[r2SCAN+rVV10] rhombohedral Zn₃TeO₆ [R3, rhombohedral]: calculated E_g^dir = 2.06 eV
[HSE06] trigonal Zn₂PtTe₂I₄ [P3̄m1, trigonal]: calculated E_g^dir = 1.34 eV